Calculated properties

Within LDA, CuAu-I GaAlAs2 (+2% uniaxial strain along [001]) (remark: doubtful) is found to have a mean electronic relative permittivity of 11.62.
Ca2SnGeF8 in P4mm was studied in r2SCAN+SOC, where its calculated band gap equals 4.1 eV.
Within LDA, HfZr2MoC2N2 in Cm is found to have a density of states within about 0.2 eV of the Fermi level of 0.503 states/eV per atom.
Within PBE, Co3AuP6 in R-3m is found to have a largest spin moment on one atom of 0.000 μB.